montebrasite (AlHLiO$_5$P); r2SCAN; magnitude of the H quadrupole coupling constant: 0.254 MHz; max. NQR freq. (H): 0.195 MHz; V$_{zz}$ at the P nucleus: -0.88 ×10²¹ V/m²; asymmetry parameter of the electric field gradient at P: 0.10
Br$_6$CuRb$_2$Rh in P$\bar{3}$m1; r2SCAN+rVV10; Bader partial charge averaged over Rb sites: 0.86 e; Bader partial charge averaged over Cu sites: 0.65 e; Bader partial charge averaged over Rh sites: 0.70 e; Bader partial charge averaged over Br sites: -0.51 e
Sn$_3$Te$_3$Y$_{10}$ in P$\bar{6}$2m; r2SCAN; site-projected magnetic moment of Sn: -0.04 Bohr magnetons
HfNiRhSn in F$\bar{4}$3m; r2SCAN; absorptive part of the interband relative permittivity at 0.5 eV: 33; absorptive part of the interband relative permittivity at 0.75 eV: 25; absorptive part of the interband relative permittivity at 1 eV: 21; absorptive part of the interband relative permittivity at 1.25 eV: 19; absorptive part of the interband relative permittivity at 1.5 eV: 13; absorptive part of the interband relative permittivity at 2 eV: 16
In$_2$RhRu in Fm$\bar{3}$m; r2SCAN; electron occupation of the 5p subshell per indium atom: 2.0; indium 5p band centre (filled states only, Fermi level at zero): -3.80 eV
CoRh$_3$Zr$_4$ in Pm; r2SCAN; nearest-neighbour bond length d(Zr–Co): 2.53 Å; nearest-neighbour bond length d(Zr–Rh): 2.59 Å
Ir$_6$TiZn$_5$ in Immm; r2SCAN; real part of the dielectric function at 633 nm: 4.2; dielectric loss factor ε″ at 633 nm wavelength: 18
K$_2$MgO$_6$Rh$_2$ in R$\bar{3}$; r2SCAN; electron occupation of the 3p subshell per potassium atom: 5.9; potassium 3p band centre (filled states only, Fermi level at zero): -13.69 eV; electron occupation of the 4d subshell per rhodium atom: 7.0; rhodium 4d band centre (filled states only, Fermi level at zero): -3.26 eV; electron occupation of the 2p subshell per oxygen atom: 5.0; oxygen 2p band centre (filled states only, Fermi level at zero): -3.58 eV